DFT results

With DFT-LDA, we obtain for Au2PbSnTe4 (I-4) (remark: doubtful) a DOS within ~0.2 eV of E_F of 0.306 states/eV per atom.

Calculations on W2AlN (P63/mmc) (-2% biaxial strain in the (11-20) plane) with DFT (PBE) yield a DOS within ~0.2 eV of E_F of 0.511 states/eV per atom, a strain energy of 11.77 meV per atom and a mean in-plane stress σ_∥ (positive = tensile) of -7.097 GPa.

Calculations on CaCo2Ge2 (I4/mmm) with revPBE yield a DOS within ~0.2 eV of E_F of 0.431 states/eV per atom.

Calculations on Ru2NiAl (Fm-3m) (at 6 GPa) with DFT (PBEsol) yield a DOS within ~0.2 eV of E_F of 1.098 states/eV per atom and a mean Fermi speed of 2.838 10⁵ m/s.

With DFT (PBE), we obtain for Co2NiSi6 (I4/mmm) a DOS within ~0.2 eV of E_F of 0.258 states/eV per atom.

With PBE+D2, we obtain for Cu3SbSe4 (R3m) (at 1.5 GPa) a DOS within ~0.2 eV of E_F of 0.570 states/eV per atom.

With vdW-DF2, we obtain for Hg2SSe (Pmm2) (on the lattice of Pb2SSe) (remark: doubtful) a DOS within ~0.2 eV of E_F of 0.103 states/eV per atom.

Calculations on GaN (P-6m2) with r²SCAN+D3(BJ) yield a DOS within ~0.2 eV of E_F of 0.214 states/eV per atom and a mean Fermi speed of 5.075 10⁵ m/s.

With DFT-LDA, we obtain for Nb2WMo (P2/m) (-2.4% biaxial strain in the (100) plane) a DOS within ~0.2 eV of E_F of 0.577 states/eV per atom, a mean Fermi speed of 6.802 10⁵ m/s, a strain energy of 16.48 meV per atom and a mean in-plane stress σ_∥ (positive = tensile) of -7.005 GPa.

With DFT (r2SCAN), we obtain for TiMoS3 (P21/m) (-2.25% biaxial strain in the (001) plane) a DOS within ~0.2 eV of E_F of 0.335 states/eV per atom, a strain energy of 11.27 meV per atom and a mean in-plane stress σ_∥ (positive = tensile) of -4.684 GPa.

With DFT-LDA, we obtain for zinc-blende MnSe (F-43m) (remark: not the ground state) a DOS within ~0.2 eV of E_F of 0.822 states/eV per atom, a mean Fermi speed of 3.475 10⁵ m/s, a spin polarisation in the vicinity of the Fermi level of -21.42 % and a maximum site-projected spin moment of 3.782 Bohr magnetons.

With DFT (PBEsol), we obtain for CuSnO3 (R32) a DOS within ~0.2 eV of E_F of 0.505 states/eV per atom, a spin polarisation in the vicinity of the Fermi level of -96.25 % and a maximum site-projected spin moment of 0.612 Bohr magnetons.